Computed values

We ran r2SCAN meta-GGA on the (100) facet of tetragonal In1 Te1 Zr1 (space group No. 139) (6.0-Å-thick slab) (remark: doubtful) and found that its electronic DOS in a window of about ±0.2 eV centered on the Fermi energy is 0.731 states/eV per atom. We ran vdW-DF3-opt1 on a neutral Cu vacancy defect in cubic Ca1 Cu4 Rh1 (space group No. 216) (24-site supercell, all Δμ = 0 relative to the elemental phases) (remark: doubtful: it includes the strain energy of another functional's geometry) and found that its formation energy is 1.08 eV.